HSE06 ΔSCF on r2SCAN geometries run on amorphous InGaZnO4, O atom (neighbours Ga at 2.04 Å (which has 5 O), In at 2.08 Å (5 O), In at 2.09 Å (5 O), Zn at 2.26 Å (5 O); 2.48 Å from the defect) at interstitial H (charge -1; as H on metal; nearest metals Zn at 1.6 Å, Ga at 1.8 Å, Ga at 2.7 Å, In at 3.1 Å and Ga at 3.3 Å) (remark: not checked against measurements; a learned potential made the glass; usually not the lowest form at this charge; without the cell's charged background, about 0.2 eV higher per unit of positive charge) finished: XPS chemical shift ΔEb of the O 1s level relative to its mean in the defect-free film = -0.37 eV